Computed values

When Mo$_7$CrN$_8$ (space group P3m1) (+3.6% biaxial strain in the (0001) plane) is calculated with PBEsol, the strain energy per atom is 41.60 meV per atom and the direction-averaged in-plane stress σ$_{ip}$ (positive for tension) is 17.76 GPa.
When Sr2ZrRuO6 (space group P4/mmm) (-1% uniaxial strain along [001]) is calculated with PBEsol (remark: doubtful), the electronic density of states near the Fermi level (within about 0.2 eV) is 0.417 states/eV per atom, the maximum local spin moment is 0.264 μ_B and the strain energy per atom is 1.275 meV per atom.
When WMoIrO$_9$ (space group P4mm) (at 3 GPa) is calculated with PBEsol (remark: doubtful: the average over energy may be far from the value at the Fermi level itself, and can even change the other way), the electronic density of states near the Fermi level (within about 0.4 eV) is 0.288 states/eV per atom.
We ran MACE-MPA-0 (machine-learned potential) on La$_4$O$_3$S$_3$ (space group P2/m) and found that its V/N is 21.8 Å³/atom.
When VGe$_2$Sb (space group P3m1) is calculated with LDA, the V/N is 21.9 Å³/atom.
When CdZnTe$_2$ (space group R3m) (on the lattice of MnZnTe2) is calculated with LDA, the average nearest-neighbor distance ⟨d$_{NN}$⟩ is 2.583 Å and the average distance from the Cd site to its 4 nearest neighbors is 2.685 Å.
When WTiC2 (space group R-3m) is calculated with PBEsol, the electronic density of states near the Fermi level (within about 0.2 eV) is 0.302 states/eV per atom and the average v$_F$ is 6.207 10⁵ m/s.
We ran PBE on Sr$_2$OSe (space group R$\bar{3}$m) (remark: without LO-TO splitting) and found that its ω$_{max}$(Γ) is 264 cm⁻¹.
We ran SevenNet-0 (machine-learned potential) on IrPt$_2$PdSi$_4$ (space group Pm) (+2% biaxial strain in the (001) plane) and found that its V/N is 15.4 Å³/atom.
We ran PBEsol on strontium cerate (space group P3m1) (-2% biaxial strain in the (0001) plane) (remark: doubtful) and found that its directionally averaged hole effective mass (harmonic mean) is 4.197 mₑ.
We ran MS2 on GaSbP$_6$ (space group R3m) (+2% biaxial strain in the (0001) plane) and found that its computed electronic band gap is 0.00 eV.
We ran LDA on Ba$_2$HfPbO$_6$ (space group Cmmm) (on the lattice of Sr2HfPbO6) (remark: doubtful) and found that its directionally averaged hole effective mass (harmonic mean) is 0.554 mₑ.
When kyanite (Al2SiO5) (space group P-1) (-1.5% uniaxial strain along [001]) is calculated with r2SCAN, the largest Si–ligand distance in the first coordination shell is 1.647 Å and the average lateral strain is 0.371 %.
We ran PBEsol on InGaNSb (space group Pmc2$_1$) (-1% uniaxial strain along [001]) and found that its electronic density of states near the Fermi level (within about 0.2 eV) is 0.126 states/eV per atom, its strain energy per atom is 0.741 meV per atom and its uniaxial stress σ (positive in tension) is -1.151 GPa.
When an ultrathin sheet of tungsten ditelluride is calculated with PBEsol, the vacuum work function is 4.43 eV.
We ran PBEsol on 2H delafossite copper gallium oxide and found that its electron effective mass m* is 0.47 mₑ.
When W$_4$AlNi (space group R$\bar{3}$m) is calculated with PBEsol, the formation enthalpy is 0.82 eV per atom.
We ran rev-vdW-DF2 on cobalt ditelluride (space group P6$_3$/mmc) and found that its formation enthalpy is -0.07 eV per atom. As measured, CoTe2 (Pnnm) has a formation enthalpy of -19.5 kcal/mol (measured at 603-723 K, corrected to 298 K with estimated heat capacity change, emf cell).
We ran PBE on ZrCrN2 (space group P-3m1) (remark: not the ground state; doubtful: it includes the strain energy of another functional's geometry) and found that its formation enthalpy is -0.94 eV per atom.
We ran PBE on Rb$_4$NiAu$_6$Si$_2$ (space group R$\bar{3}$m) and found that its net magnetization is 0.00 Bohr magnetons per atom.
When WGa4 (space group Immm) is calculated with WC, the electronic density of states near the Fermi level (within about 0.2 eV) is 0.371 states/eV per atom.
We ran GW (G0W0@PBE) on Al$_2$Ga$_2$P$_3$As (space group Pm) (at 2 GPa) and found that its computed electronic band gap is 1.90 eV.
We ran Tersoff (force field) on GeSi3 (space group Pmc21) and found that its frequency of the lowest Γ-point optical mode (negative values denote imaginary frequencies) is 120.9 cm⁻¹.
When cubic perovskite YAlO3 (space group Pm-3m) is calculated with PW91, the directionally averaged hole effective mass (harmonic mean) is 0.755 mₑ.